PBEsol gives VC (Fm-3m) (in tension along [111], other stresses relaxed) (remark: past the first instability in r2SCAN) a true tensile stress at 40% strain of 78.3 GPa.